Simulation summary

Calculations on the reaction CH3OH* → CH3* + OH* on Mo(111) with harmonic transition-state theory on rev-vdW-DF2 (remark: this method missed its lab check on barriers) yield a log10 of the rate constant of the forward reaction in s⁻¹ at 200 °C of 3.0, a log10 of the rate constant of the forward reaction in s⁻¹ at 300 °C of 4.6, a log10 of the rate constant of the forward reaction in s⁻¹ at 400 °C of 5.8, a log10 of the site-normalized backward rate constant in s⁻¹ at unit coverages, 300 °C of -9.2 and a log10 of the reactive sticking probability at 300 °C of -3.7. With harmonic transition-state theory on RPBE//rev-vdW-DF2, we obtain for the reaction Ru(EtCp)2* + H* → Ru(EtCp)* + EtCpH* on Ru(10-15) (EtCpH: 1-ethylcyclopentadiene) (remark: the saddle is only one stage's, and another may be higher; DFT didn't follow the whole path) a 200 °C forward rate constant per site at unit coverages, log10(k/s⁻¹) of 0.7, a 300 °C forward rate constant per site at unit coverages, log10(k/s⁻¹) of 2.7, a 400 °C forward rate constant per site at unit coverages, log10(k/s⁻¹) of 4.1 and a log10 of the site-normalized backward rate constant in s⁻¹ at unit coverages, 300 °C of -14.9.